At the DD-PBE0 on HSE06 geometries level, Zn_Si–Fe_i in silicon (charge -1, spin 3/2, about C3v symmetry, nucleus: Si with 4 Si at 2.35 to 2.36 Å, 4.61 Å from the atom with the most spin, mean of 3 alike) (remark: the isotropic part lacks core polarization) shows a ²⁹Si a_iso of -1.99 MHz and an anisotropic ²⁹Si hyperfine constant b (A∥ = a + 2b) of -0.39 MHz.

According to PBEsol on HSE06 geometries, O_i–O_i in 4H-silicon carbide (P63mc, no. 186) (4H polytype, charge -1, spin 1/2, about C1 symmetry, nucleus: Si with 2 O at 1.63 to 1.75 Å and 3 C at 1.87 to 1.95 Å, 1.95 Å from the atom with the most spin) (remark: this charge is never the stable one; the isotropic part lacks core polarization) has a ²⁹Si a_iso of 7.31 MHz and an anisotropic ²⁹Si hyperfine constant b (A∥ = a + 2b) of -3.83 MHz.